RPBE run on aluminum nitride (AlN) (P63mc, No. 186), periodically ordered alloy containing 1 P_N per 8 N lattice sites, wurtzite-type, uncharged Al8N7P cell in space group P3m1, under pure shear stress along [-12-10] on (10-10), remaining stresses relaxed finished: true shear stress (at 21% shear strain) = 12.1 GPa
DFT (r2SCAN) run on silicon (Si) (Fd-3m, No. 227), periodically ordered alloy containing 1 C_Si per 32 Si lattice sites, Si31C (I-43m), uncharged cell, pure shear stress on (111) along [11-2], other stresses zero finished: true shear stress (at 1.4% shear strain) = 0.87 GPa, true shear stress (at 3.5% shear strain) = 2.11 GPa, true shear stress (at 7% shear strain) = 4.00 GPa, true shear stress (at 10.5% shear strain) = 5.54 GPa, true shear stress (at 14% shear strain) = 6.76 GPa, true shear stress (at 17.5% shear strain) = 7.57 GPa